Computed values

With r2SCAN+rVV10, we obtain for the reaction Si-O + H2S → Si-SH + H-O of one molecule with one Si-O bond in organosilicate glass (SiCOH) with one methyl group to three Si (modelled as Si30C10O55H30) (at one 1.63 Å bond picked for a low transition state, with the attacked Si bonded to 4 O, and the leaving O to 2 Si at an angle of 126° to the bond, in the product) (remark: the glass is a bond-switching model) a Si–O distance (attacked atom to leaving atom) of 2.54 Å, a Si–S_mol distance at the attacked Si of 2.12 Å, a r(S_mol···H_transferred) of 2.44 Å and a separation between the departing oxygen and the hydrogen being transferred of 0.97 Å.
Calculations on the reaction Si-O + H2S → Si-SH + H-O of one molecule with one Si-O bond in amorphous SiO2 with one OH group to six Si (modelled as Si36O75H6) (at one 1.61 Å bond picked for a low product, with the attacked Si bonded to 4 O, and the leaving O to 2 Si at an angle of 141° to the bond, with the molecule beside it, before it reacts) with r2SCAN+rVV10 (remark: the glass is a bond-switching model) yield a Si–O distance (attacked atom to leaving atom) of 1.61 Å, a Si–S_mol distance at the attacked Si of 3.45 Å, a r(S_mol···H_transferred) of 1.34 Å and a separation between the departing oxygen and the hydrogen being transferred of 4.35 Å.